First-principles data

| crystal | symmetry | method | volume [Å³/atom] |
|---|---|---|---|
| Cs2Li2NbTe4 | C222, No. 21 | r²SCAN+rVV10 | 36.3 |
| YMn3Si2 | P6/mmm | DFT (r2SCAN) | 15.8 |